Calculated properties

With r²SCAN+rVV10, we obtain for a shorted capacitor of tetragonal (P4mm) PbTiO3 (001) between Ir-ended IrAl(001) electrodes (16 cation planes thick, ending in TiO2 below and PbO above, CsCl-type IrAl strained to fit the film, abrupt single-domain model, polarized toward the top interface) (remark: not checked against measurements; the electrode is strained by up to 8.3%) an out-of-plane electric field E_film (negative if opposed to the polarization P) of -0.1 MV/cm.